Simulation summary

Q: What does r2SCAN meta-GGA give for neutral Mg_{i} in Mg2In9Ga (P4/mmm) (24-atom supercell, referenced to the pure elements)?
A: The defect formation enthalpy ΔHf is -0.29 eV.

Task: estimate the r2SCAN meta-GGA result for a (1 0 0)-oriented surface of Rh2InP (Pmmn) (thickness t = 5.3 Å).
Answer: average nearest-neighbor distance ⟨dNN⟩ 2.367 Å, vertical distance between the film's topmost and bottommost nuclei 3.547 Å and minimum interatomic distance 2.204 Å

Q: What does DFT (PBEsol) give for BaCrP2O7 (P-1)?
A: The magnetic moment is 0.36 μB/atom.

Task: estimate the HSEsol result for a (1 0 0)-oriented surface of InGaSb2 (Pmn21) (thickness t = 11.1 Å).
Answer: EA 3.87 eV

Task: estimate the DFT (PBEsol) result for a (0 0 1)-oriented surface of MoNiB2 (Pnma) (thickness t = 8.9 Å).
Answer: work function φ 4.65 eV

Q: What does rVV10 give for a two-dimensional structure of VSnSe4 (C2/m) (layer count 1)?
A: The ΔHf is -0.33 eV/atom.

Q: What does r2SCAN meta-GGA give for neutral V_{Cu} (site 1 of 2) in Cu3GeTe4 (I-42m) (32-atom supercell, referenced to the pure elements)?
A: The defect formation enthalpy ΔHf is 0.75 eV.

Q: What does SevenNet-0 (machine-learned potential) give for MgZn2CdO4 (Pmmm) (remark: doubtful: the cell and its end members may not have kept one structure)?
A: The ΔE_mix vs. Pmmm MgCd3O4 and Pmmm MgZn3O4 is 26.07 meV per atom.